Calculated properties

r2SCAN gives the (211) twin boundary in rutile TiO2 (remark: may depend on the cell's size) a shortest O-O distance of 2.50 angstrom, a shortest O···Ti contact of 1.74 angstrom and a shortest Ti-Ti distance of 2.94 angstrom.
rev-vdW-DF2 gives rutile PdO2 (remark: has imaginary modes; open d shells are described poorly without a U) a minimum O-O distance of 2.462 angstrom, a nearest O–Pd separation of 1.979 angstrom and a minimum Pd-Pd distance of 3.176 angstrom.
rev-vdW-DF2 gives VO2(R) (remark: has imaginary modes; open d shells are described poorly without a U) a minimum O-O distance of 2.588 angstrom, a nearest O–V separation of 1.917 angstrom and a minimum V-V distance of 2.829 angstrom.